Calculated properties

With r²SCAN+rVV10, we obtain for Rb2Ce2MnSe6 (C2/m) a cerium site moment of 0.18 μB and a manganese site moment of 4.40 μB.